First-principles data

r2SCAN run on Co2HfV in P4/mmm finished: calculated bandgap energy = 0.0 eV
rev-vdW-DF2 run on BaAg2Pb2 in I4/mmm finished: calculated bandgap energy = 0.0 eV
HSE12s run on Ta3MnRh4 in I4/mmm finished: calculated bandgap energy = 0.0 eV
HSE06 run on Hf2Ti2CN3 in Cmmm finished: calculated bandgap energy = 0.0 eV
HSE06 run on RaAuSeF in P4/nmm, -1.5% biaxial (110) strain at constant perpendicular cell length finished: calculated bandgap energy = 1.1 eV
HSE03 run on TaCo2B2 in I4/mmm, -2.25% biaxial (110) strain at constant perpendicular cell length finished: calculated bandgap energy = 0.0 eV
HSE06 run on CaAlLaAg in P4mm finished: calculated bandgap energy = 0.0 eV
r2SCAN run on AlB2-type titanium diboride, biaxially strained by +1.2% in the (10-10) plane finished: calculated bandgap energy = 0.0 eV; vs observed: unstrained TiB2 (P6/mmm): band gap 0 eV (a metal, no gap)